a single Mo adatom at a type-A step edge (square microfacet) of Re(0001) was studied in r²SCAN+rVV10, where its closest Re contact distance at the base of the step equals 2.51 Å, its QTAIM charge at the foot of the step equals 0.33 e and its magnitude of the Hirshfeld spin moment at the step's foot equals 0.00 Bohr magnetons.